DFT results

RPBE run on Pd diffusion along the coincidence interface of Rh(111) with O-terminated α-quartz SiO2(0001), matched at 13:4 surface cells, rotated by 13.9°, SiO2 strained by -1.5% and -1.5% (remark: the same calculation in r2SCAN missed its lab check; an idealized interface) finished: migration energy of the Pd–vacancy pair on Rh sites along [-101] = 2.01 eV, migration energy of the Pd–vacancy pair on Rh sites along [1-21] = 2.01 eV, diffusion barrier of the Pd interstitial or interstitialcy along [-101] = 1.49 eV, diffusion barrier of the Pd interstitial or interstitialcy along [1-21] = 1.49 eV